Task: estimate the mTASK result for NaSr$_2$Pb$_2$B$_3$N$_6$ (Fmmm).
Answer: hole mass (harmonic mean over directions) 0.536 m_e

Q: What does r2SCAN give for Pb$_2$Sn$_4$Zn$_2$SeS$_7$ (P1)?
A: The hole mass (harmonic mean over directions) is 0.376 m_e.

Task: estimate the HSE06 result for ordered Sn$_{1.5}$Si$_{1.5}$N$_4$ (Cc) (remark: doubtful).
Answer: hole mass (harmonic mean over directions) 1.405 m_e

Task: estimate the LDA result for a free-standing 2D crystal of InSbS$_3$ (C2/m) (1-layer).
Answer: hole mass (harmonic mean over directions) 0.764 m_e

Q: What does r²SCAN+SOC give for Tl2Pb2Se3 (C2/m)?
A: The hole mass (harmonic mean over directions) is 0.169 m_e.

Q: What does PBEsol+D3 give for In$_4$GaP$_4$As (I-4m2)?
A: The hole mass (harmonic mean over directions) is 0.110 m_e.

Q: What does r2SCAN give for BNbO$_4$ (F-43m) (remark: doubtful)?
A: The hole mass (harmonic mean over directions) is 2.088 m_e.

Q: What does r2SCAN give for CdGePAs (Cc)?
A: The hole mass (harmonic mean over directions) is 0.116 m_e.

Q: What does PBEsol give for B$_{12}$SbP (R3m)?
A: The hole mass (harmonic mean over directions) is 0.651 m_e, the shear modulus (Hill average) is 158.2 GPa, the Young's modulus (Hill average) is 368.8 GPa, the highest zone-centre vibration of the computed cell is 1000 cm⁻¹, the energy of mixing from B6Sb and B6P in the R-3m structure is 24.16 meV/atom and the Poisson's ratio (Hill average) is 0.166.

Task: estimate the HSE06 result for PbCl3 (Fm-3m).
Answer: hole mass (harmonic mean over directions) 0.521 m_e

Q: What does PBEsol+D3(BJ) give for InGa$_3$Al$_2$P$_6$ (C2)?
A: The hole mass (harmonic mean over directions) is 0.243 m_e.

Q: What does TM give for AlIn2Se3 (P1)?
A: The hole mass (harmonic mean over directions) is 0.362 m_e.

Task: estimate the GAM result for Cu4Mg2TiSnS2Te6 (Cm).
Answer: hole mass (harmonic mean over directions) 0.538 m_e

Task: estimate the vdW-DF-C09 result for a free-standing 2D crystal of CaOCl (C2/m) (3 layers thick).
Answer: hole mass (harmonic mean over directions) 1.721 m_e

Q: What does WC give for Cs$_2$TeI$_4$ (I4/mmm)?
A: The hole mass (harmonic mean over directions) is 4.215 m_e.

Q: What does SOGGA11 give for Al$_2$SnI$_4$Br$_2$ (P1)?
A: The hole mass (harmonic mean over directions) is 1.345 m_e.

Q: What does r2SCAN give for YScS$_3$ (Cmcm)?
A: The hole mass (harmonic mean over directions) is 0.572 m_e and the median energy of the optical transitions is 5.235 eV.

Q: What does r2SCAN give for Rb2NaLaF6 (No. 87) (remark: doubtful)?
A: The hole mass (harmonic mean over directions) is 7.327 m_e.

Q: What does BEEF-vdW give for Sn$_5$CdTe$_3$Se$_3$ (P1)?
A: The hole mass (harmonic mean over directions) is 0.189 m_e.

Task: estimate the HSE06+D3(BJ) result for a free-standing 2D crystal of YPSe$_4$ (P-1) (2 layers thick) (remark: doubtful).
Answer: hole mass (harmonic mean over directions) 1.551 m_e

Q: What does SOGGA give for AgAu$_3$Hg$_4$Se$_4$ (P-1) (remark: doubtful: the gap is so narrow that the bands may be inverted)?
A: The hole mass (harmonic mean over directions) is 0.164 m_e.

Task: estimate the HSE12 result for Mg$_3$HfTi$_2$N$_6$ (C2/m).
Answer: hole mass (harmonic mean over directions) 0.423 m_e

Q: What does r2SCAN give for LaYCrN4 (P21/m)?
A: The hole mass (harmonic mean over directions) is 1.596 m_e.

Q: What does HISS give for PbGeSn2Se3Te (Amm2)?
A: The hole mass (harmonic mean over directions) is 0.176 m_e.